Simulation summary

Heusler InNi2Ti, Hf_{Ti}, with 12.5% hafnium | LDA | DOS near EF (about ±0.4 eV): 0.785 states/eV per atom
NaBaP6 in No. 8 | r2SCAN | DOS near EF (about ±0.4 eV): 0.194 states/eV per atom
α′-InAg3, Cd_{In}, substitution level 1/8 | PBEsol | DOS near EF (about ±0.4 eV): 0.301 states/eV per atom
SnGeSi in No. 156 | LDA | DOS near EF (about ±0.4 eV): 0.079 states/eV per atom
Hf2Ta3C5 in No. 8 | LAK | DOS near EF (about ±0.4 eV): 0.520 states/eV per atom
NbWSe3Te in No. 156, V_{W}^0, supercell size: 24 atoms | rev-vdW-DF2 | DOS near EF (about ±0.4 eV): 0.627 states/eV per atom
CuAl3 in P4/mmm, Cd substituting for Al (next to 12 Al), 1 in 24 | r2SCAN | DOS near EF (about ±0.4 eV): 0.328 states/eV per atom
NiMgH2 in No. 123, +1% biaxial strain in the (001) plane, indexed on the ordered cell | PBEsol | DOS near EF (about ±0.4 eV): 0.176 states/eV per atom